Crystal, Symmetry, Method, D_calc [g/cc], Cohesive energy per atom [eV per atom], Total DOS at the Fermi energy [per eV per atom]
TaCr2C2P, P63/mmc, r²SCAN, 8.40, 5.99, 0.43